DFT results

Cs3Bi2Br9 (P-3m1) / r²SCAN / electronic permittivity by r2SCAN: 3.89
HfFeP (P-62m), no spin / r²SCAN / volume: 13 Å³ per atom